Simulation summary

monoclinic zirconium(IV) oxide (space group P2_1/c, no. 14), Te_O defect, charge -1, spin 1/2, on the O site with 3 Zr at a mean 2.09 Å, about C1 symmetry, nucleus: Zr with 7 O at 2.06 to 2.26 Å, 3.22 Å from the atom with the most spin by HSE06 (remark: hardly checked against measurements for such a metal; the orbital term is left out, and may be large; the isotropic part lacks core polarization) => Zr-91 spin-dipolar hyperfine constant A_dip (A∥ = A_iso + 2A_dip) -0.96 MHz